Calculated properties

At the Boltzmann equation in r2SCAN level, PbTi3O7 in P21/m shows a share of the lattice thermal conductivity that is tunnelling between modes at 300 K by the Boltzmann equation in r2SCAN of 28.44 %, a ratio of the best direction's lattice thermal conductivity to the worst's at 300 K by the Boltzmann equation in r2SCAN of 2.31, a lattice thermal conductivity in its worst direction at 300 K by the Boltzmann equation in r2SCAN of 1.80 W/(m K), a mean width of the phonons, as a share of their frequency, at 300 K by the Boltzmann equation in r2SCAN of 4.09 % and a mean lattice thermal conductivity in r2SCAN at 300 K of 2.81 W/(m K).

At the Boltzmann equation in r2SCAN level, orthorhombic TlAc$_3$O$_6$ in Cmc2$_1$, No. 36 shows a share of the lattice thermal conductivity that is tunnelling between modes at 300 K by the Boltzmann equation in r2SCAN of 9.88 %, a ratio of the lattice thermal conductivity in r2SCAN at 300 K in the best direction to that in the worst of 1.53, a lattice thermal conductivity in r2SCAN at 300 K in the worst direction of 2.42 W/(m K), a mean width of the phonons, as a share of their frequency, in r2SCAN at 300 K of 2.6 % and a mean lattice thermal conductivity at 300 K by the Boltzmann equation in r2SCAN of 2.86 W/(m K).